Calculated properties

K3Ho3NpS8 (R-3m) by r²SCAN+rVV10 => hole eff. mass (ab plane) 6.2 mₑ
La2Pd4Ga3Sn (P-4m2) by r²SCAN => bulk modulus 105 GPa
DyPtGe2 (Immm) by r²SCAN => electron occupation of the 4p subshell per germanium atom 2.8, normalized first moment of the occupied Ge 4p projected density of states about E_F -3.80 eV
Li2CuBr2Cl (Cmc21) by r²SCAN => electric field gradient V_zz at Cl 4.87 ×10²¹ V/m², EFG asymmetry (Cl) 0.76, absolute value of the nuclear quadrupole coupling constant of chlorine 9.63 MHz, highest NQR transition frequency for Cl 5.25 MHz